Q: What does HSE06 give for Hg2ZnSb2 (space group P3m1)?
A: The electronic density of states near the Fermi level (within about 0.2 eV) is 0.321 states/eV per atom.

Task: estimate the LDA result for Ta4Pd3Pt intermetallic (space group Fmm2).
Answer: electronic density of states near the Fermi level (within about 0.2 eV) 0.950 states/eV per atom